Zr5In (space group Cmmm, #65) by hybrid DFT (HSE06) (remark: doubtful: the average over energy may be far from the value at the Fermi level itself, and can even change the other way) → DOS within ~0.2 eV of EF 0.943 states/eV per atom
HfRuSn (space group F-43m, #216) by hybrid DFT (HSE06) → DOS within ~0.2 eV of EF 1.155 states/eV per atom, Fermi-surface average of vF 3.604 10⁵ m/s
Ru5Ni (space group P-6m2), +3.6% uniaxial strain along [1-100], other dimensions held by r2SCAN+rVV10 → DOS within ~0.2 eV of EF 0.940 states/eV per atom, strain energy per atom 27.22 meV per atom, stress along the uniaxial loading direction (positive for tension) 17.83 GPa
CaRh2TlSn (space group I4mm, #107), at 5 GPa by DFT-PBEsol → DOS within ~0.2 eV of EF 0.413 states/eV per atom
Ca2ZnNSb (space group P4/mmm, #123) by DFT-PBEsol → DOS within ~0.2 eV of EF 0.103 states/eV per atom, GH 48.76 GPa, polycrystalline Young's modulus (Hill) 118.8 GPa, elastic constant C11 128.7 GPa, elastic constant C12 17.01 GPa, elastic constant C13 53.69 GPa
ZrAlC2 (space group P4/mmm, #123) by HISS+SOC → DOS within ~0.2 eV of EF 0.509 states/eV per atom, Fermi-surface average of vF 4.925 10⁵ m/s
Ca2MgPd2 (space group Immm), +1.6% biaxial strain in the (001) plane by DFT (LDA) → DOS within ~0.2 eV of EF 0.412 states/eV per atom, strain energy per atom 4.749 meV per atom, direction-averaged in-plane stress σip (positive for tension) 2.144 GPa
Ti4RhPd (space group P4/mmm, #123), -2% biaxial strain in the (001) plane by DFT (LDA) → DOS within ~0.2 eV of EF 0.704 states/eV per atom
TaAg2Al3 (space group P4mm, #99) by DFT-PBEsol → DOS within ~0.2 eV of EF 0.428 states/eV per atom
LaLu2Zn (space group P4mm, #99), on the lattice of LaSc2Zn by AM05 → DOS within ~0.2 eV of EF 0.996 states/eV per atom, Fermi-surface average of vF 3.160 10⁵ m/s
1T-TaS2 (space group P-3m1), +3.6% uniaxial strain along [11-20] by optB88-vdW → DOS within ~0.2 eV of EF 0.575 states/eV per atom, Fermi-surface average of vF 4.791 10⁵ m/s, strain energy per atom 11.74 meV per atom, stress along the uniaxial loading direction (positive for tension) 5.088 GPa
RuPt3 (space group Pmmm) by DFT-PBEsol → DOS within ~0.2 eV of EF 1.303 states/eV per atom, Fermi-surface average of vF 3.428 10⁵ m/s, ħω_p (directional average) 6.466 eV, mean ρ0 × λ over crystal directions 5.504 10⁻¹⁶ Ω m²
CaZn2AlSi (space group I-4m2, #119) by DFT (r2SCAN) → DOS within ~0.2 eV of EF 0.174 states/eV per atom, ħω_p (directional average) 5.079 eV, Drude plasma frequency for light polarized in the basal plane 6.077 eV, Drude plasma energy ħω_p along the c axis 1.877 eV, mean ρ0 × λ over crystal directions 20.51 10⁻¹⁶ Ω m², ab-plane ρ × λ 14.45 10⁻¹⁶ Ω m²
MoWAl (space group Cmcm) by DFT-PBEsol → DOS within ~0.2 eV of EF 0.565 states/eV per atom, GH 101.4 GPa, polycrystalline Young's modulus (Hill) 263.8 GPa, ħω_p (directional average) 5.606 eV, mean ρ0 × λ over crystal directions 9.623 10⁻¹⁶ Ω m², Voigt-Reuss-Hill Poisson ratio ν_VRH 0.301
In4N3Sb (space group Pm, #6) by DFT (r2SCAN) → DOS within ~0.2 eV of EF 0.130 states/eV per atom
CuAl3 (space group Pmmn, #59) by vdW-DF-C09 → DOS within ~0.2 eV of EF 0.299 states/eV per atom
TiC (space group P-6m2, #187) by DFT-PBEsol → DOS within ~0.2 eV of EF 0.196 states/eV per atom
NiAgAl2 (space group Fm-3m, #225) by DFT (LDA) → DOS within ~0.2 eV of EF 0.229 states/eV per atom, Fermi-surface average of vF 10.73 10⁵ m/s
HfNiP (space group P-6m2, #187), +2.4% biaxial strain in the (0001) plane by r2SCAN+SOC → DOS within ~0.2 eV of EF 0.536 states/eV per atom, Fermi-surface average of vF 4.252 10⁵ m/s, strain energy per atom 20.11 meV per atom, direction-averaged in-plane stress σip (positive for tension) 9.055 GPa
HfCo3 (space group Pm-3m) by DFT (LDA) → DOS within ~0.2 eV of EF 1.454 states/eV per atom, Fermi-surface average of vF 2.437 10⁵ m/s, spin polarisation near the Fermi level -19.41 %, max. atomic spin moment ms 0.225 Bohr magnetons
Ni3Sb (space group I4/mmm, #139) by vdW-DF-cx → DOS within ~0.2 eV of EF 0.762 states/eV per atom, Fermi-surface average of vF 3.895 10⁵ m/s
TiNiCo5 (space group P4/mmm), on the lattice of TiNiPt5 by BEEF-vdW (remark: doubtful) → DOS within ~0.2 eV of EF 1.644 states/eV per atom, spin polarisation near the Fermi level -81.18 %, max. atomic spin moment ms 1.734 Bohr magnetons
MoAlSi (space group Fdd2, #43), on the lattice of TaAlSi by optB88-vdW → DOS within ~0.2 eV of EF 0.733 states/eV per atom
CaCu2Zn2B (space group P4/mmm, #123), on the lattice of CaRu2Zn2B by DFT (r2SCAN) → DOS within ~0.2 eV of EF 0.246 states/eV per atom, ħω_p (directional average) 4.527 eV, Drude plasma frequency for light polarized in the basal plane 5.104 eV, Drude plasma energy ħω_p along the c axis 3.062 eV, mean ρ0 × λ over crystal directions 19.20 10⁻¹⁶ Ω m², ab-plane ρ × λ 15.45 10⁻¹⁶ Ω m²
SnN (space group P-62m, #189) by DFT (LDA) → DOS within ~0.2 eV of EF 0.143 states/eV per atom
BaCuAs2 (space group Cmcm, #63), -0.5% biaxial strain in the (001) plane by TM → DOS within ~0.2 eV of EF 0.333 states/eV per atom
Au2GeSb (space group R-3m, #166) by optB88-vdW → DOS within ~0.2 eV of EF 0.443 states/eV per atom, Fermi-surface average of vF 10.43 10⁵ m/s
Ti2WGe2Si4 (space group C222) by DFT (LDA) → DOS within ~0.2 eV of EF 0.282 states/eV per atom
MgV2Rh3 (space group P4/mmm), on the lattice of MgTi2Rh3 by BLYP+SOC → DOS within ~0.2 eV of EF 1.236 states/eV per atom, max. atomic spin moment ms 1.000 Bohr magnetons, largest single-atom μ_orb (magnitude) 0.004 Bohr magnetons
SbAl3As4 (space group P3m1, #156) by SOGGA → DOS within ~0.2 eV of EF 0.246 states/eV per atom
Cu2HgGeTe2SSe (space group Cm), +1.2% uniaxial strain along [001] by DFT-PBEsol → DOS within ~0.2 eV of EF 0.102 states/eV per atom, strain energy per atom 0.730 meV per atom, stress along the uniaxial loading direction (positive for tension) 0.791 GPa
ordered TaSi0.5Ge0.5 (space group P2/m, #10) by optB88-vdW → DOS within ~0.2 eV of EF 0.432 states/eV per atom, Fermi-surface average of vF 7.386 10⁵ m/s